Simulation summary

Crystal; System; Theory; Remark; ¹⁷O quadrupole coupling constant (C_Q) [MHz]; Electric field gradient asymmetry parameter
amorphous InGaZnO4 with a low mass density of 5.53 g cm⁻³; "O atom (bonded to 2 In and 1 Ga; 2.95 Å from the defect) at an O vacancy (charge +2; the missing O was bonded to 1 In, 1 Ga and 2 Zn; nearest metals Ga at 2.4 Å, In at 2.5 Å, Zn at 2.5 Å, Zn at 2.8 Å and Ga at 3.2 Å)"; r2SCAN; "such values missed their lab check; a learned potential made the glass"; 6.09; 0.19